Calculated properties

crystal  symmetry  system  theory  remark  ΔBE(Ga 2p) vs. defect-free bulk [eV]
zincblende GaP  #216  O substitutional on P (O_P), charge +1, atom: Ga with 3 P at 2.30 Å, 3.1 Å from the defect  HSE06 ΔSCF on r²SCAN geometries  such values missed their lab check, which had only other elements  1.01